formula, case, method, remark, "defect-induced C 1s core-level binding-energy shift without final-state effects, for an individual atom 3.1 Å from the defect centre [eV]", "defect-induced O 1s core-level binding-energy shift without final-state effects, for an individual atom 3.2 Å from the defect centre [eV]", "defect-induced O 1s core-level binding-energy shift without final-state effects, for an individual atom 3.3 Å from the defect centre [eV]", "defect-induced O 1s core-level binding-energy shift without final-state effects, for an individual atom 3.4 Å from the defect centre [eV]"
4H-SiC with SiO₂ films on its polar faces (model 2), "Si dangling bond (backed by three C) (charge 0; spin moment 1 μB; 0.8 Å into the 4H-SiC from the interface at the Si face (0001) of 4H-SiC; nearest its centre are Si at 0.0 Å, C at 1.9 Å and C at 1.9 Å) in a stack", PBEsol on HSE06 geometries, atoms' shifts narrowly missed their lab check; one small model of the interface, 0.00, -0.01, -0.01, 0.05